First-principles data

otherwise H-covered Si(110), band of the bend of H bonded to two Si (one mode per cell) at the reacting site after the step SiH3* → SiH* + H2(g) (at two bonded surface atoms (Si-SiH3 and Si-H)), 1.3 nm² cell by r2SCAN+rVV10 (remark: not checked against measurements; this method's intensities are noisy on Si and Ge, and weak ones by twofold or more; the product may have lower forms) -> infrared intensity (per cell, field normal to the surface) 1.9 km/mol